compound & space group & case & functional & remark & result \\
\hline
Ag2GaAlTe4 & I-4 & - & HSE & - & computed direct band gap 1.61 eV; mass per unit volume 5.54 g/cm^3; energy relative to competing phases 1 meV per atom \\
Au8CrO4(AsO4)7 & C2 & - & r²SCAN & - & formation enthalpy -0.83 eV per atom \\
Al$_2$BiSe$_4$ & P4/nnc, #126 & start: r²SCAN & GW (G0W0 from r2SCAN) & - & computed E$_{g}$ 3.42 eV \\
KAu$_{2}$Zn$_{2}$ intermetallic & No. 139 & - & r2SCAN+rVV10 & - & net magnetic moment μ 0.00 μ_B/atom \\
NdMn12 & I-4m2 & - & r²SCAN & 4f moments left out; the magnetic order is undecided & maximum magnetic moment on an individual atom 3.82 μ_B; magnetization 0.00 T; absolute spin polarisation at the Fermi level 0.00 % \\
KPb3Te4 & Cmmm & face: (2 0 1) & r2SCAN+rVV10 & - & γ_(201) for the most stable termination 0.19 J/m² \\
Cd$_{3}$In$_{2}$Se$_{6}$ (cadmium indium selenide) & No. 156 & - & r2SCAN+rVV10 & - & mass per unit volume 5.64 g/cm^3; energy relative to competing phases 71 meV per atom; atomization energy per atom 2.96 eV per atom; DOS at the Fermi level 0.03 per eV per atom \\
La$_{2}$PdGa$_{7}$ intermetallic & No. 99 & - & r²SCAN & - & modulus of rigidity (G) 37 GPa; Young modulus 96 GPa \\
Mg$_{8}$Cd$_{15}$SnSe$_{16}$S$_{8}$ & No. 1 & - & HSEsol & - & formation enthalpy -0.95 eV per atom \\
Hf$_{3}$Cd$_{3}$O (hafnium cadmium oxide) & No. 227 & - & r2SCAN+rVV10 & - & formation enthalpy -0.77 eV per atom \\
La18Ni12O41 & Cm & interstitial Zn & r2SCAN+U & may include the filling of a band & binding energy of an extra zinc atom to the host lattice -1.12 eV; intercalation voltage for one added Zn atom -0.56 V \\
Cu$_{3}$MgV$_{4}$O$_{14}$ (copper magnesium vanadium oxide) & No. 1 & - & r2SCAN+U & the magnetic order is undecided & maximum magnetic moment on an individual atom 0.73 μ_B; magnetization 0.04 T; energetic preference for ferromagnetism over the lowest-lying alternative ordering -5 meV per magnetic atom \\